r2SCAN+rVV10 gives the band of the antisymmetric C-H stretch of CH3 bonded to O (4 modes per cell) at the reacting site after the step O-H* + SiPh(OMe)3 → O-SiPh(OMe)2* + MeOH on α-cristobalite SiO$_2$(101) surface with 4.9 single silanol groups per nm² (cell covering 1.6 square nanometres) (remark: such values missed their lab check in r2SCAN+rVV10; the product may have lower forms) an ω$_{harm}$ (intensity-weighted mean) of 3108 cm^-1, an anharmonic frequency (Morse estimate) of 2978 cm^-1 and an ω$_{harm}$ (D in place of H) of 2306 cm^-1.
r2SCAN+rVV10 gives Hf$_{0.5}$Zr$_{0.5}$O$_2$ (polar orthorhombic, No. 29) doped with Gd and Ta on 6.25% and 6.25% of the cation sites respectively (unstressed, disorder represented by a single Hf$_{14}$Zr$_{14}$Gd$_2$Ta$_2$O$_{64}$ quasirandom cell) a mean static relative permittivity at constant strain of 23.7, a long-axis (a) static dielectric constant, strain-clamped of 20.7, a static dielectric constant along b at fixed strain of 25.9 and a static k value along the polar c axis at fixed strain of 24.5.
r2SCAN+rVV10 gives a surface O atom (bonded to H and 2 Ga; 0.1 Å below the adsorbate-free surface's top heavy atom) beside reacted acetic acid (split into C2H3O2 (on Ga) and H (on O)) on bare (010) face of beta-Ga$_2$O$_3$ (adsorbed at an areal density of 0.73/nm²) (remark: the surface is metastable, as it has a lower form; other products may be lower) an O–H bond length of 0.96 Å, a shortest O–Ga bond of 1.87 Å and a largest bonded O–Ga distance of 1.99 Å.
r²SCAN gives the Σ3 (110)/(114)[1-10] asymmetric tilt grain boundary in diamond-cubic Ge (remark: not checked against measurements; may depend on the cell's size) a γ$_{GB}$ of 0.405 J/m² and a boundary excess volume V$_{xs}$ per unit area of 0.07 Å.
optB88-vdW//rev-vdW-DF2 gives the dissociation of adsorbed SiFCH3 into adsorbed SiCH3 and F on W(110) (remark: the same calculation in rev-vdW-DF2 missed its lab check) a transition-state energy relative to the adsorbed reactant of 0.07 eV.
r²SCAN predicts that clean, atomically flat Os$_2$Al$_3$-type Ru$_2$Al$_3$(110) surface (1×1 lateral periodicity) has a top interlayer relaxation Δd$_{12}$ (negative = contraction) of -0.5 %.
transition-state theory on r2SCAN+rVV10 gives the reaction HfCp(NMe2)3 → C11H22HfN3* + H* (by C-H scission; HfCp(NMe2)3 = (cyclopentadienyl)tris(dimethylamido)hafnium) at a full inhibitor layer of hexanethiol (bound by HexSH → C6H13S* + ½ H2; 5.7 per nm²), less one molecule per cell, on clean Ru(0001) surface (1.57 nm² supercell, gas pressure 10 Pa) (remark: not checked against measurements; from a constrained structure, not a true saddle; the final products' energy is unknown; with estimated vibrations) a log10(r$_{net}$ / s⁻¹) per site at 150 °C, competing reactions neglected of -54.0, a log10(r$_{net}$ / s⁻¹) per site at 250 °C, competing reactions neglected of -45.1 and a log10(r$_{net}$ / s⁻¹) per site at 350 °C, competing reactions neglected of -38.9.
DLPNO-CCSD(T)/CBS//B3LYP-D4 plus ωB97M-V/SMD solvation gives the aqueous cleavage of the Si-Si bond of SiH(SiH3)(OH)-SiH3 (a cluster model of silicon) by OH⁻ (3 further explicit waters, etchant at 1 mol/L, associative path) (remark: this method missed its lab check; the change with temperature is unreliable) a log10(k$_{Eyring}$/s⁻¹) per bond at 80 °C with 1 mol/L etchant of 3.9.
HSE06 predicts that Nb_W in free-standing monolayer 2H-WS$_2$ under 4% biaxial tensile strain (remark: depends on the cell's size; such values missed their lab check) has an E(+/0) - E$_{VBM}$ of -0.24 eV, an E$_{CBM}$ - E(+/0) of 1.62 eV and a (+1/0) charge transition level relative to the vacuum level of -6.12 eV.
rev-vdW-DF2 predicts that O in place of one Si atom in the top plane of the Si-terminated hexagonal MoSi2(10-11) surface (O shifts off the site during geometry optimization) (remark: metastable, as the impurity lies lower away from the site) has a height h of O above the top atoms of the bare surface of 0.42 Å, an off-center displacement of O of 2.38 Å, a closest oxygen–silicon contact distance of 1.68 Å, a closest oxygen–molybdenum contact distance of 1.99 Å, an atoms-in-molecules (AIM) charge of oxygen of -1.28 e and a maximum host-atom displacement Δr$_{max}$ of 0.22 Å.
r2SCAN molecular dynamics gives the recoil ejection of GeH2 from the surface of (2×1)-reconstructed Si$_{0.5}$Ge$_{0.5}$(100) surface with one H bonded to each dimer atom and 3.3 HF per nm² added afterward (COM kick to GeH$_2$ along the outward normal, E$_{recoil}$ = 6.368 eV, 2 Ge-Si bonds to slab, group's Ge at depth 3.16 Å from topmost atom, A$_{cell}$ = 1.22 nm², T = 0 K, one run) a kinetic energy of GeH$_2$ along the surface normal at t = 309.34 fs of 0.11 eV, a kinetic energy of GeH$_2$ along the surface normal at t = 405.34 fs of 0.10 eV, a kinetic energy of GeH$_2$ along the surface normal at t = 510.34 fs of 0.08 eV and a kinetic energy of GeH$_2$ along the surface normal at t = 627.34 fs of 0.06 eV.
LDA gives La,Mo co-doped antipolar orthorhombic Pbca HfO$_2$ with 12.5% La and 6.25% Mo on the cation sites (unstressed, disorder represented by a single Hf$_{26}$La$_4$Mo$_2$O$_{64}$ quasirandom cell) (remark: not checked against measurements) a relative energy with respect to the ferroelectric Pca2_1 phase of -1.8 meV per formula unit.